Task: estimate the r²SCAN result for an O atom (bonded to 2 In and 2 Ga; 2.91 Å from the defect) at an O vacancy holding one H (charge +1; as H on metal; the missing O was bonded to 3 In; nearest metals In at 2.1 Å, In at 2.1 Å, In at 2.2 Å, Zn at 2.9 Å and Ga at 3.4 Å) in amorphous InGaZnO₄ generated with a cooling rate of 3 K/ps (remark: such values missed their lab check; a learned potential made the glass).
Answer: quadrupole coupling C_Q of ¹⁷O -3.59 MHz and field-gradient asymmetry η 0.20